First-principles data

formula & system & functional & remark & Arrhenius E$_a$ of the reaction from the adsorbed state at 250 °C [eV] & log10 of the surface reaction rate constant relative to the adsorbed state, k in s⁻¹, T = 250 °C & log10 of the reverse rate constant in s⁻¹ at 250 °C & log10 of the reaction probability per impingement at T = 250 °C \\
\hline
amorphous SiO$_2$ surface with an OH density of 4.1 nm⁻² & reaction Ru(tmm)(CO)3 → Ru(tmm)(CO)2* + CO (Ru(tmm)(CO)3 = tricarbonyl(trimethylenemethane)ruthenium) at a full inhibitor layer of 2,2,6,6-tetramethyl-3,5-heptanedione (enol) (bound by Hthd + OH* → C11H19O2* + H2O; 1.4 per nm²), 1.45 nm² periodic slab, gas held at 10 Pa & transition-state theory on HSE06-D3(BJ)//r2SCAN+rVV10 & not checked against measurements; an unconfirmed saddle; one patch of a glass that a learned potential made; the reference layer relaxed to a lower form; the slab has a lower form; with estimated vibrations & 2.26 & -9.8 & 8.3 & -23.0 \\